DFT results

MoWO6 [R3m], holes in the valence band | HSE06 + SOC | S (300 K, doping 1e+18 cm⁻³): 754 uV/K | S (300 K, doping 1e+19 cm⁻³): 555 uV/K | S (300 K, doping 1e+20 cm⁻³): 358 uV/K | S (300 K, doping 1e+21 cm⁻³): 163 uV/K
CaBa2SeO6 [Fm-3m], holes in the valence band | r2SCAN + SOC | S (300 K, doping 1e+18 cm⁻³): 765 uV/K | S (300 K, doping 1e+19 cm⁻³): 566 uV/K | S (300 K, doping 1e+20 cm⁻³): 369 uV/K | S (300 K, doping 1e+21 cm⁻³): 181 uV/K
PdSe6Br2 [P-1], holes in the valence band | r2SCAN + SOC (remark: The undoped crystal's own electrons and holes change the coefficient by 10 μV/K or more up to 10¹⁹ per cm³ at 900 K, and the second set's often at heavier doping and lower temperature too. Those values hang on the gap, and on giving electrons and holes the same relaxation time. r2SCAN usually makes a gap too narrow. HSE06 gives these bands a gap of 1.60 eV) | S (300 K, doping 1e+18 cm⁻³): 543 uV/K | S (300 K, doping 1e+19 cm⁻³): 346 uV/K | S (300 K, doping 1e+20 cm⁻³): 163 uV/K | S (300 K, doping 1e+21 cm⁻³): 52 uV/K
SnTi4O10 [P-1], holes in the valence band | r2SCAN + SOC | S (300 K, doping 1e+18 cm⁻³): 576 uV/K | S (300 K, doping 1e+19 cm⁻³): 378 uV/K | S (300 K, doping 1e+20 cm⁻³): 188 uV/K | S (300 K, doping 1e+21 cm⁻³): 58 uV/K
C2H9NO6P2 [P-1], holes in the valence band | HSE06 + SOC | S (300 K, doping 1e+18 cm⁻³): 674 uV/K | S (300 K, doping 1e+19 cm⁻³): 476 uV/K | S (300 K, doping 1e+20 cm⁻³): 280 uV/K | S (300 K, doping 1e+21 cm⁻³): 105 uV/K
SnGa4S7 [Pc], conduction electrons | HSE06 + SOC | S (300 K, doping 1e+18 cm⁻³): -426 uV/K | S (300 K, doping 1e+19 cm⁻³): -234 uV/K | S (300 K, doping 1e+20 cm⁻³): -84 uV/K | S (300 K, doping 1e+21 cm⁻³): -35 uV/K
InBa2O3Cl [P4/nmm], conduction electrons | r2SCAN + SOC | S (300 K, doping 1e+18 cm⁻³): -378 uV/K | S (300 K, doping 1e+19 cm⁻³): -190 uV/K | S (300 K, doping 1e+20 cm⁻³): -61 uV/K
MgPtB2O6 [R-3], holes in the valence band | HSE06 + SOC | S (300 K, doping 1e+18 cm⁻³): 745 uV/K | S (300 K, doping 1e+19 cm⁻³): 547 uV/K | S (300 K, doping 1e+20 cm⁻³): 350 uV/K | S (300 K, doping 1e+21 cm⁻³): 160 uV/K
MoAg3O3F3 [R3], holes in the valence band | HSE06 + SOC | S (300 K, doping 1e+18 cm⁻³): 702 uV/K | S (300 K, doping 1e+19 cm⁻³): 504 uV/K | S (300 K, doping 1e+20 cm⁻³): 306 uV/K | S (300 K, doping 1e+21 cm⁻³): 125 uV/K
CdC10N2H8I2 [Cmmm], holes in the valence band | r2SCAN + SOC | S (300 K, doping 1e+18 cm⁻³): 607 uV/K | S (300 K, doping 1e+19 cm⁻³): 409 uV/K | S (300 K, doping 1e+20 cm⁻³): 213 uV/K | S (300 K, doping 1e+21 cm⁻³): 17 uV/K
Ba3BO7P [P63mc], holes in the valence band | HSE06 + SOC | S (300 K, doping 1e+18 cm⁻³): 628 uV/K | S (300 K, doping 1e+19 cm⁻³): 430 uV/K | S (300 K, doping 1e+20 cm⁻³): 232 uV/K | S (300 K, doping 1e+21 cm⁻³): 56 uV/K
BaTiF6 [R-3m], holes | r2SCAN + SOC | S (300 K, doping 1e+18 cm⁻³): 669 uV/K | S (300 K, doping 1e+19 cm⁻³): 471 uV/K | S (300 K, doping 1e+20 cm⁻³): 276 uV/K | S (300 K, doping 1e+21 cm⁻³): 108 uV/K
GaInO3 [R-3], conduction electrons | HSE06 + SOC | S (300 K, doping 1e+18 cm⁻³): -305 uV/K | S (300 K, doping 1e+19 cm⁻³): -129 uV/K | S (300 K, doping 1e+20 cm⁻³): -33 uV/K
ZnHfN2 [I41/amd], holes | r2SCAN + SOC | S (300 K, doping 1e+18 cm⁻³): 564 uV/K | S (300 K, doping 1e+19 cm⁻³): 367 uV/K | S (300 K, doping 1e+20 cm⁻³): 181 uV/K | S (300 K, doping 1e+21 cm⁻³): 53 uV/K
Zn2Sr2O2TeSe [P3m1], conduction electrons | r2SCAN + SOC | S (300 K, doping 1e+18 cm⁻³): -322 uV/K | S (300 K, doping 1e+19 cm⁻³): -145 uV/K | S (300 K, doping 1e+20 cm⁻³): -43 uV/K
BiY3O6 [R-3], conduction electrons | r2SCAN + SOC (remark: The electrons are so heavy that they may hop rather than move in bands, which the calculation assumes) | S (300 K, doping 1e+18 cm⁻³): -724 uV/K | S (300 K, doping 1e+19 cm⁻³): -526 uV/K | S (300 K, doping 1e+20 cm⁻³): -327 uV/K | S (300 K, doping 1e+21 cm⁻³): -127 uV/K
ZrHf7O16 [P1], conduction electrons | HSE06 + SOC | S (300 K, doping 1e+18 cm⁻³): -658 uV/K | S (300 K, doping 1e+19 cm⁻³): -460 uV/K | S (300 K, doping 1e+20 cm⁻³): -270 uV/K | S (300 K, doping 1e+21 cm⁻³): -106 uV/K
Sn2BaO3 [C2/c], conduction electrons | HSE06 + SOC | S (300 K, doping 1e+18 cm⁻³): -577 uV/K | S (300 K, doping 1e+19 cm⁻³): -378 uV/K | S (300 K, doping 1e+20 cm⁻³): -182 uV/K | S (300 K, doping 1e+21 cm⁻³): -32 uV/K
Ga4As3P [P-43m], conduction electrons | r2SCAN + SOC | S (300 K, doping 1e+18 cm⁻³): -176 uV/K | S (300 K, doping 1e+19 cm⁻³): -100 uV/K | S (300 K, doping 1e+20 cm⁻³): -87 uV/K
MgBa2F6 [I4/mmm], holes in the valence band | HSE06 + SOC (remark: The holes are so heavy that they may hop rather than move in bands, which the calculation assumes) | S (300 K, doping 1e+18 cm⁻³): 804 uV/K | S (300 K, doping 1e+19 cm⁻³): 606 uV/K | S (300 K, doping 1e+20 cm⁻³): 409 uV/K | S (300 K, doping 1e+21 cm⁻³): 219 uV/K
NH4Ge3O8B [P-1], conduction electrons | r2SCAN + SOC | S (300 K, doping 1e+18 cm⁻³): -403 uV/K | S (300 K, doping 1e+19 cm⁻³): -212 uV/K | S (300 K, doping 1e+20 cm⁻³): -68 uV/K
Nb2Ca2O7 [C2/m], conduction electrons | r2SCAN + SOC | S (300 K, doping 1e+18 cm⁻³): -739 uV/K | S (300 K, doping 1e+19 cm⁻³): -541 uV/K | S (300 K, doping 1e+20 cm⁻³): -342 uV/K | S (300 K, doping 1e+21 cm⁻³): -144 uV/K
Ca3PN [Pm-3m], conduction electrons | r2SCAN + SOC | S (300 K, doping 1e+18 cm⁻³): -443 uV/K | S (300 K, doping 1e+19 cm⁻³): -250 uV/K | S (300 K, doping 1e+20 cm⁻³): -90 uV/K | S (300 K, doping 1e+21 cm⁻³): -24 uV/K
OsSc3C4 [C2/m], holes in the valence band | r2SCAN + SOC (remark: The undoped crystal's own electrons and holes change the coefficient by 10 μV/K or more up to 10²¹ per cm³ at 300 K, up to 10²¹ at 600 K and up to 10²¹ at 900 K, and the second set's often at heavier doping and lower temperature too. Those values hang on the overlap, and on giving electrons and holes the same relaxation time. r2SCAN can close a real gap. HSE06 gives these bands no gap) | S (300 K, doping 1e+18 cm⁻³): 15 uV/K | S (300 K, doping 1e+19 cm⁻³): 15 uV/K | S (300 K, doping 1e+20 cm⁻³): 15 uV/K | S (300 K, doping 1e+21 cm⁻³): 13 uV/K